First-principles data

Within DFT-LDA, the yttrium indium nitride Y5InN6 (C2/m, monoclinic) is found to have a hole conductivity effective mass (directional harmonic mean) of 0.497 m_0.